Simulation summary

According to r2SCAN meta-GGA, ZrRhAl [P-62m] has a lowest optical phonon at the zone centre (negative if imaginary) of 98.17 cm⁻¹.